{"formula": "C6H15BrN2O4", "sg": "P21", "xc": "r²SCAN+rVV10", "energy above hull [meV/atom]": 99, "cohesive energy [eV/atom]": 4.25, "density [g/cm³]": 1.65}
{"formula": "ordered Y3CTe1.5Se0.5", "sg": "C2/m, No. 12", "xc": "DFT-r2SCAN", "mean Bader charge (Y) [e]": 1.74, "mean Bader charge (C) [e]": -2.40, "mean Bader charge (Te) [e]": -1.38, "mean Bader charge (Se) [e]": -1.52}
{"formula": "Cl4LuNa", "sg": "Pbcn, No. 60", "xc": "r²SCAN+rVV10 shifted to the HSE06 gap", "refractive index at 589 nm (along a)": 1.73, "refractive index at 589 nm (along b)": 1.74, "refractive index at 589 nm (along c)": 1.73}
{"formula": "C18H20N2S2", "sg": "P-1", "xc": "r²SCAN+rVV10", "calculated least direct gap [eV]": 2.97}
{"formula": "FeH6NaSr", "sg": "F-43m, No. 216", "xc": "DFT-r2SCAN", "mean electron mass [electron masses]": 3.90}
{"formula": "AlAsO6V", "sg": "P4_2nm, No. 102", "xc": "r²SCAN+U", "mean Bader charge (Al) [e]": 2.60, "mean Bader charge (V) [e]": 2.26, "mean Bader charge (As) [e]": 2.91, "mean Bader charge (O) [e]": -1.30}
{"formula": "cubic Laves phase LuCo2", "sg": "Fd-3m", "xc": "DFT-r2SCAN", "electrons per atom (filled shells, Lu 5d)": 2.4, "band centre from the Fermi level (filled shells, Lu 5d) [eV]": -2.60, "electrons per atom (filled shells, Lu 4f)": 14, "band centre from the Fermi level (filled shells, Lu 4f) [eV]": -4.46, "electrons per atom (filled shells, Co 3d)": 7.8, "band centre from the Fermi level (filled shells, Co 3d) [eV]": -2.31}
{"formula": "AgPdPt2Sc4", "sg": "R-3m, No. 166", "xc": "DFT-r2SCAN", "energy of formation [eV per atom]": -0.98}
{"formula": "Ag3Ba2PtSn4", "sg": "P-4m2, No. 115", "xc": "DFT-r2SCAN", "electrons per atom (filled shells, Sn 5s)": 1.6, "band centre from the Fermi level (filled shells, Sn 5s) [eV]": -7.30, "electrons per atom (filled shells, Sn 5p)": 3.2, "band centre from the Fermi level (filled shells, Sn 5p) [eV]": -2.51}
{"formula": "GaO6PbTe", "sg": "P-31c, No. 163", "xc": "DFT-HSE06", "calculated band gap with spin-orbit coupling [eV]": 0.00}
{"formula": "Ca5Sn2P6", "sg": "Pbam", "xc": "DFT-r2SCAN", "energy above hull [meV/atom]": 2, "cohesive energy [eV/atom]": 3.88, "density [g/cm³]": 3.34, "formation energy with spin-orbit coupling [eV/atom]": -1.015}
{"formula": "Pd2TaZn", "sg": "P4/mmm, No. 123", "xc": "DFT-r2SCAN", "states at the Fermi level per eV per atom of its element (Ta 5d)": 0.94, "states at the Fermi level per eV per atom of its element (Pd 4d)": 0.26, "states at the Fermi level per eV per atom of its element (Zn 3d)": 0.006}
{"formula": "Bi2InSn", "sg": "Fm-3m, No. 225", "xc": "r²SCAN+rVV10", "interband ε2 (3 eV)": 11, "interband ε2 (5 eV)": 2.5}
{"formula": "AuBi3Rh", "sg": "P2_1/c, No. 14", "xc": "r²SCAN+rVV10", "calculated band gap [eV]": 0.00}
{"formula": "Ba2SiTe2S2", "sg": "P21/m", "xc": "r²SCAN + spin-orbit coupling", "valence spin splitting [meV]": 0.00, "valence spin splitting coefficient α [eV Å]": 0.00, "conduction spin splitting [meV]": 0.00, "conduction spin splitting coefficient α [eV Å]": 0.00}
{"formula": "Na2B2Se7", "sg": "C2/c", "xc": "DFT-HSE06", "calculated band gap [eV]": 2.48}
{"formula": "Ca4PtZn", "sg": "C2/c, No. 15", "xc": "DFT-r2SCAN", "volume [Å³ per atom]": 29.9}
{"formula": "K2PuSe3", "sg": "C2/m", "xc": "r²SCAN+rVV10", "electrons per atom (filled shells, K 3p)": 6.0, "band centre from the valence band top (filled shells, K 3p) [eV]": -13.08, "electrons per atom (filled shells, Pu 6d)": 2.4, "electrons per atom (filled shells, Pu 5f)": 5.1, "band centre from the valence band top (filled shells, Pu 5f) [eV]": -1.22, "electrons per atom (filled shells, Se 4p)": 4.7}
{"formula": "KTlFe2I8", "sg": "C2/m", "xc": "r²SCAN+U+rVV10", "nearest neighbours (Fe–I) [Å]": 2.54, "nearest neighbours (Tl–I) [Å]": 3.49, "nearest neighbours (K–I) [Å]": 3.55}
{"formula": "C12H13BN8", "sg": "P2_1, No. 4", "xc": "r²SCAN+rVV10", "volume [Å³ per atom]": 9.3}
{"formula": "Rb2AgCmBr6", "sg": "Fm-3m", "xc": "DFT-HSE06", "calculated band gap [eV]": 4.04}
{"formula": "B2BaRu2", "sg": "I4/mmm, No. 139", "xc": "DFT-r2SCAN", "volume [Å³ per atom]": 18.1}
{"formula": "CoPdZnZr2", "sg": "P2_1/m, No. 11", "xc": "DFT-r2SCAN", "elastic constant (C46) [GPa]": 1.6}
{"formula": "CsNpRbS3", "sg": "C2/c, No. 15", "xc": "r²SCAN+rVV10", "calculated band gap [eV]": 0.86}